Formula  Symmetry  Theory  Cell volume per atom [A^3/atom]
tetragonal Cu2MoTe4 (copper molybdenum telluride)  I-42m, No. 121  r2SCAN+rVV10  27.6